Calculated properties

compound	symmetry	method	result
Cs3Tl2PuO6	#12	r2SCAN shifted to the HSE06 gap	RI at 589 nm (38° from the c axis) 2.17; n (λ = 589 nm, E at 17° to a) 2.19; refractive index along the b axis at 589 nm 2.30
AuMo6Se6	#12	r2SCAN+rVV10	Au 5d partial density of states at the Fermi level per eV per Au atom 0.22; Mo 4d partial density of states at the Fermi level per eV per Mo atom 0.49; Se 4p partial density of states at the Fermi level per eV per Se atom 0.27
Mg7Mn5O12	#156	r2SCAN+U	effective mass of holes in the a–b plane 4.8 m_0
Ra3HfSn2O9	#164	r2SCAN	average electron effective mass 0.30 m_0
Ba4Se3Cl	#139	r2SCAN+rVV10	enthalpy of formation -2.37 eV/atom
Ta32N3	#10	r2SCAN	shortest Ta–N bond length 2.05 Å; shortest Ta–Ta distance 2.77 Å
CsH2AsO3S	Cm	HSE06	theoretical minimum direct band gap 4.92 eV; theoretical band gap with SOC 4.87 eV
Ta3Ni4Si4	#71	r2SCAN	5d-projected electron count per Ta site in the occupied bands 4.2; occupied Ta 5d band center relative to the Fermi level -3.22 eV; 3d-projected electron count per Ni site in the occupied bands 8.9; occupied Ni 3d band center relative to the Fermi level -2.78 eV; 3p-projected electron count per Si site in the occupied bands 3.1; occupied Si 3p band center relative to the Fermi level -4.61 eV
C2H13NO12Se2U	P-1	r2SCAN+rVV10	bulk modulus B0 26 GPa
PaSiO4F	#12	r2SCAN + spin-orbit coupling	r2SCAN+SOC band gap 3.02 eV
Y4Co2InGe4	#12	r2SCAN	logarithmic derivative of the magnetic moment with respect to volume 1.50; bulk modulus −V(∂P/∂V) 91.9 GPa
C16H13ClO2	P21	r2SCAN + spin-orbit coupling	spin-orbit-induced spin splitting in the valence band 0.00 meV; spin-orbit-induced spin splitting in the conduction band 0.00 meV
Ce4MgTi3O12	P-1	r2SCAN+U	electron effective mass at 23° from the normal to the ac plane 4.3 m_0; me* (18° from [011]) 5.5 m_0; effective electron mass at 13° to the a direction 18 m_0
monoclinic ThC2	-	r2SCAN	ε2^inter(0.5 eV) 40; ε2^inter(0.75 eV) 15; ε2^inter(1 eV) 7.4; ε2^inter(1.25 eV) 5.0; ε2^inter(1.5 eV) 7.5; ε2^inter(2 eV) 12
La2NiP	#63	r2SCAN+rVV10	ρλ along the worst axis 169 ×10⁻¹⁶ Ω m²
NaTlIn2Cl4	#10	r2SCAN+rVV10	effective mass of holes in a direction inclined at 16° to [101] 0.33 m_0; effective mass of holes in a direction inclined at 16° to [10−1] 0.42 m_0; mh* along b 0.47 m_0